DFT results

bare Cu(111), surface Cu atom (bonded to 9 Cu, and to O of the adsorbate; 0.1 Å above the adsorbate-free surface's top heavy atom; one of 2 alike) beside reacted WO2Cl2 (split into ClO2W (on Cu) and Cl (on Cu)), coverage 1.14 per nm²
functional: r2SCAN ΔSCF on r2SCAN+rVV10 geometries
remark: its lab check passed, but had no case like this; other products may be lower
core-level Cu 2p3/2 binding energy (from the Fermi level, calibrated to one measured line): 932.65 eV
core-level Cu 2p3/2 binding-energy shift (relative to the substrate's own line): -0.15 eV
initial-state part of the Cu 2p3/2 shift (relative to the substrate's own line): -0.11 eV
final-state (screening) part of the Cu 2p3/2 shift (relative to the substrate's own line): -0.04 eV